Simulation summary

PET-OMat-S (machine-learned potential) gives RuMn₂Pd (P4/mmm) (remark: doubtful: it relaxed to a cell whose proportions differ from the given one's by over 8%) a ΔE_f of -0.04 eV/atom. PET-OMat-S (machine-learned potential) gives MnFePdNi (P4mm) a ΔE_f of -0.06 eV/atom. SCAN predicts that CdAl2Te4 (Fd-3m) has a ΔE_f of -0.44 eV/atom. LAK predicts that SrNiMnAs₂ (I4̄m2) (remark: doubtful: it includes the strain energy of another functional's geometry) has a ΔE_f of -0.66 eV/atom. DFT (r2SCAN) gives TiSiO₄ (Pmn2₁) (remark: doubtful: it includes the strain energy of another functional's geometry) a ΔE_f of -3.06 eV/atom. SCAN gives Sr₂ZrTiO₆ (P4mm) (remark: doubtful: it includes the strain energy of another functional's geometry) a ΔE_f of -3.57 eV/atom. MACE-MPA-0 (machine-learned potential) predicts that ZrTa₂C₃ (P3̄m1) has a ΔE_f of -0.77 eV/atom. DFT-PBE predicts that MgHfO₃ (I4/mcm) has a ΔE_f of -2.82 eV/atom. rev-vdW-DF2 gives Ga₂AsCl (Pmn2₁) a ΔE_f of -0.46 eV/atom. DFT-PBE predicts that LuAlTa2O8 (P2) (remark: doubtful: it includes the strain energy of another functional's geometry) has a ΔE_f of -3.06 eV/atom. DFT (r2SCAN) gives ordered Hf₀.₅Zr₀.₅S₂ (P2₁/m) a ΔE_f of -1.77 eV/atom. PBE+U predicts that zircon-type ErVO₄ has a ΔE_f of -3.22 eV/atom. DFT-PBEsol gives ScAlO₃ (C2/m) a ΔE_f of -3.36 eV/atom. PET-OMat-S (machine-learned potential) predicts that Ta₂NbMo₂C₅ (I4/mmm) has a ΔE_f of -0.30 eV/atom. DFT-PBE gives Pb₃TiF₁₀ (Pmmm) a ΔE_f of -2.58 eV/atom. MACE-MPA-0 (machine-learned potential) predicts that Pb₂ScTaO₆ (Amm2) has a ΔE_f of -2.51 eV/atom.